| crystal | space group | case | theory | remark | λ_e-ph | electronic mean free path at room temperature [nm] |
|---|---|---|---|---|---|---|
| TiCuZnGa | Pmmm | lattice fixed to that of TiAuZnGa | r²SCAN | - | 0.610 | 3.796 |
| Ca₂ScN₃ | Immm | - | GGA-PBEsol | doubtful: a missing or small moment may come from starting with too little spin, or none | 0.435 | 4.337 |
| Ca2CuNi2 | Immm | - | r²SCAN | - | 0.194 | 12.49 |
| ordered Hf₀.₅Zr₀.₅B₂ | Pmma | 2/2 superlattice | r²SCAN | - | 0.130 | 45.94 |
| CaLaPdAu | Amm2 | lattice fixed to that of CaLaPdCu | r²SCAN | - | 0.356 | 6.656 |
| RuCoGaGe | F4̄3m | - | r²SCAN | - | 0.175 | 11.51 |
| RuAl (ruthenium aluminide) | P4/mmm | - | GGA-PBEsol | - | 0.358 | 9.000 |
| La₄SiSeS₂ | P2/m | lattice fixed to that of Y₄SiSeS₂ | GGA-PBEsol | - | 0.281 | 8.905 |
| RuRhAl₂ | Fm3̄m | lattice fixed to that of RuNiAl₂ | GGA-PBEsol | - | 0.106 | 45.16 |
| ScTi2N2 | Immm | - | r²SCAN | - | 0.549 | 5.478 |
| Ba₂ZrNbO₆ | Fm3̄m | at 6 gigapascals | r²SCAN | - | 0.178 | 15.80 |
| RuAgZn₂ | Fm3̄m | - | r²SCAN | - | 0.103 | 29.32 |
| CaZn₂ | Imma | - | r²SCAN | - | 0.376 | 7.742 |
| MgLa₂ | C2/c | - | GGA-PBEsol | - | 1.077 | 1.536 |
| ZrMoGe₄ | Cmmm | - | r²SCAN | - | 0.458 | 6.997 |
| SrLaAgAl | F4̄3m | lattice fixed to that of SrLaAgSn | GGA-PBEsol | - | 0.560 | 3.411 |
| Hf2TiZrN4 | P2/m | - | r²SCAN | - | 0.901 | 3.357 |
| ZrCu3S4 | P-43m | - | r²SCAN | doubtful | 0.546 | 1.664 |
| TiW₃ | Cmcm | - | r²SCAN | - | 0.523 | 7.226 |
| Y₂Pt₂In | Immm | - | r²SCAN | - | 0.481 | 6.224 |
| BaTi₂N₃ | Immm | - | r²SCAN | - | 0.517 | 4.534 |
| Sc3S4 | I4/mmm | +0.8% biaxial strain in the (100) plane | r²SCAN | - | 0.267 | 8.682 |
| W₂MoSi | Ama2 | - | r²SCAN | - | 0.435 | 7.555 |
| TaPd2 | Immm | - | r²SCAN | - | 0.580 | 7.896 |
| AuAg₃ | Pmm2 | - | GGA-PBEsol | - | 0.164 | 36.37 |
| LaZnInGa2 | Imm2 | - | r²SCAN | - | 0.249 | 13.70 |
| OsB (osmium monoboride) | Immm | - | r²SCAN | - | 0.319 | 12.42 |
| ordered Mo₀.₅W₁.₅Ta | P2/m | - | r²SCAN | - | 0.214 | 19.40 |
| Ag₃Al₅ | P2/m | - | r²SCAN | - | 0.392 | 13.56 |
| Sr₂Pt₂Al | Immm | - | r²SCAN | - | 0.287 | 12.79 |
| NbCu₅ | F4̄3m | lattice fixed to that of ZrCu₅ | GGA-PBEsol | doubtful | 0.316 | 3.897 |
| WTaGe₂Si₂ | Cm | - | r²SCAN | - | 0.256 | 12.27 |